{"compound": "bare W(110)", "system": "reaction HfI4 → HfI3* + I* at a full inhibitor layer of bis(dimethylamino)dimethylsilane (bound by SiMe2(NMe2)2 → SiC4H12N* + C2H6N*; 1.3 per nm²), less one molecule per cell,, 1.48 nm² cell, gas at 10 Pa", "method": "transition-state theory on rev-vdW-DF2//r2SCAN+rVV10", "remark": "not checked against measurements; the product can fall back, so it assumes a further step that takes 1 s; with estimated vibrations", "log10 of the net rate per site in s⁻¹, ignoring competing reactions (150 °C)": 3.7, "log10 of the net rate per site in s⁻¹, ignoring competing reactions (250 °C)": 3.3, "log10 of the net rate per site in s⁻¹, ignoring competing reactions (350 °C)": 3.0}